Calculated properties

gas-phase reaction cyclo[C(CHCHO)CHCHCHCH] → cyclo[C(CHCO)CHCHCHCH] + H / ωB97M(2)//PBE0-D3(BJ) / reaction enthalpy at 298 K: 310.8 kJ mol⁻¹
OH-terminated amorphous InGaZnO$_{4}$ (6.9 OH nm⁻²), band of the C-C stretch of CH3 bonded to C (mixed with the skeletal bend at SiH2 bonded to N and O; bend of OH bonded to Ga and In; the 3rd highest in wavenumber of 3 such; one mode per cell) at the reacting site before the step O-H* + O-SiH2(NHtBu)* → (O)2SiH2* + tBuNH2 (earlier: SiH2(NHtBu)2 binds at O-H and loses NHtBu as tBuNH2), 1.2 nm² cell / r²SCAN+rVV10 (remark: such values missed their lab check in r2SCAN+rVV10; one small patch, and a learned potential made the glass) / harmonic wavenumber: 740 cm⁻¹
gaseous NiCl2(tmeda), name: dichloro(tetramethylethylenediamine)nickel / G0W0@ωB97X-D3(BJ)//ωB97X-D3(BJ) (remark: not checked against measurements) / vertical ionization energy from occupied level 43 (counted from the HOMO, degenerate levels as one): 23.5 eV / vertical ionization energy from occupied level 44 (counted from the HOMO, degenerate levels as one): 23.6 eV / vertical ionization energy from occupied level 45 (counted from the HOMO, degenerate levels as one): 25.1 eV / vertical ionization energy from occupied level 46 (counted from the HOMO, degenerate levels as one): 29.4 eV / vertical ionization energy from occupied level 47 (counted from the HOMO, degenerate levels as one): 30.1 eV
C_3≡C• near the diamond(111) interface with SiO$_{2}$, 0.7 Å into the diamond from interface 1, total charge 0, reaction: C• + H2 → C-H + H / r²SCAN+rVV10 (remark: one path at one site in one model; not checked against measurements) / initial-state energy relative to the isolated neutral dangling bond and gas-phase H$_{2}$: -0.12 eV / apparent activation energy relative to the separated neutral dangling bond and gas-phase H$_{2}$: 0.41 eV / energy of the final state with respect to the neutral dangling bond plus free H$_{2}$: -0.05 eV / ΔE(∞), reactants and products each at infinite separation: 0.15 eV